Benchmark for B2O3-I (P3121)

### Band gap
| source | value | notes |
|---|---|---|
| DFT (PBE) | 6.28 eV | calculated |
| lab | 9.0 eV | α, hexagonal |

### Density
| source | value | notes |
|---|---|---|
| DFT (PBE) | 2.32 g/cm³ | calculated |
| lab | 2.56 g/cm³ | B2O3-I (hexagonal) |

### Formation energy
| source | value | notes |
|---|---|---|
| DFT (PBE) | -2.367 eV/atom | calculated |
| lab | -1272.8 kJ/mol, or -2.6383 eV/atom | formation enthalpy, hexagonal, 298 K |
| lab | -1273.5 kJ/mol, or -2.6398 eV/atom | formation enthalpy, hexagonal, 298 K |
| lab | -302 kcal/mol, or -2.62 eV/atom | formation enthalpy, α, hexagonal, 298 K |
| lab | -1272.8 kJ/mol, or -2.6383 eV/atom | formation enthalpy, α (hexagonal), single crystal |